Computed values

A neutral Ti vacancy (Vac_{Ti}) (site 7 of 7) in Ti7VC2N6 (P1) (32-atom cell, from the pure elements) was studied in PBEsol, where its E_f equals 5.52 eV.